Simulation summary

O5VW (P4/nmm) was studied in PBE, where its E_form equals -2.24 eV atom⁻¹.